monoclinic Ti2GeSi3 in C2, #5 | r2SCAN meta-GGA (remark: +1.51 eV and +0.90 eV on other faces) | atomic hydrogen adsorption energy minus CO adsorption energy from the r²SCAN meta-GGA 1.52 eV